DFT results

r2SCAN+rVV10//rev-vdW-DF2 predicts that the elementary step CH3N(CH2)CH2* → CH3N(CH)CH2* + H* at the Al/Rh-terminated (110) surface of RhAl (remark: the same calculation in rev-vdW-DF2 missed its lab check) has a transition-state energy relative to the adsorbed reactant of 0.84 eV. RPBE//rev-vdW-DF2 gives the surface reaction Ta(CH3O)3(NH)* → Ta(CH3O)2(NH)* + CH3O* on the N termination of ε-phase TaN(10-11) a transition-state energy relative to the adsorbed reactant of 0.43 eV. rev-vdW-DF2 gives AlH3F* ⟶ AlH3* + F* at the Al-terminated (110) facet of γ-phase TiAl (remark: this method missed its lab check; a bond is so stretched that an adsorbate may be little more than its pieces; the barrier may be far too high, as the path may not begin at the reactant's lowest pose) a transition-state energy relative to the adsorbed reactant of 1.03 eV. r2SCAN+rVV10//rev-vdW-DF2 gives the reaction Ir(acac)2* → Ir(CH3C(O)CHC(CH2)O)(acac)* + H* on Si-terminated IrSi(011) (axes b < a < c) (acac: acetylacetonate) (remark: the same calculation in rev-vdW-DF2 missed its lab check) a transition-state energy relative to the adsorbed reactant of 0.52 eV. optB88-vdW//rev-vdW-DF2 gives the reaction SiI* → I* + Si* on Si-terminated C49-TiSi2(021) (axes a < c < b) (remark: the same calculation in rev-vdW-DF2 missed its lab check; the barrier may be too low, as DFT didn't follow the whole path) a transition-state energy relative to the adsorbed reactant of 0.43 eV. rev-vdW-DF2 predicts that MoO(OH)F2* dissociation into MoOF2* and OH* on Mo(110) (remark: this method missed its lab check; the saddle has no imaginary mode on a rigid slab) has a transition-state energy relative to the adsorbed reactant of 0.43 eV. RPBE//rev-vdW-DF2 predicts that the reaction Ru(CH2C(CH)CH2)* → Ru* + CH2C(CH)CH2* on Al-terminated RuAl(100) has a transition-state energy relative to the adsorbed reactant of 0.73 eV. r2SCAN+rVV10//rev-vdW-DF2 predicts that the dissociation of adsorbed SiH3SiH2 into adsorbed SiH3 and SiH2 on Si-terminated hexagonal MoSi2(10-11) (remark: the same calculation in rev-vdW-DF2 missed its lab check; a bond is so stretched that an adsorbate may be little more than its pieces; further bonds break past the saddle) has a transition-state energy relative to the adsorbed reactant of 0.37 eV. rev-vdW-DF2 predicts that the reaction AlH3(N(CH3)3)* → AlH3* + N(CH3)3* on Al/Ni-terminated NiAl(110) precovered with 1.8 (Cp) per nm² (in-plane cell area 1.64 nm²) (remark: this method missed its lab check on clean surfaces' barriers; only an estimate, as no saddle converged) has a transition-state energy relative to the adsorbed reactant of 0.87 eV and an ETS relative to the gas-phase reactant of -0.98 eV. rev-vdW-DF2 predicts that the reaction MoOBr3* → MoBr3* + O* on Mo/N-terminated β-Mo2N(001) (remark: this method missed its lab check; a much lower path may exist; a reactant or product has no intact minimum) has a transition-state energy relative to the adsorbed reactant of 1.39 eV. optB88-vdW//rev-vdW-DF2 gives CH3CH* dissociation into CH3* and CH* on Rh(111) (remark: the same calculation in rev-vdW-DF2 missed its lab check) a transition-state energy relative to the adsorbed reactant of 0.90 eV. rev-vdW-DF2 gives dissociation of adsorbed CH3CNC(CH3)NC(CH2)CH2 into adsorbed CH2C(CH2)NC(CH3)NCCH2 and an adsorbed H atom on Ni-terminated δ-Ni2Si(100) (axes b < a < c) (remark: this method missed its lab check) a transition-state energy relative to the adsorbed reactant of 0.69 eV.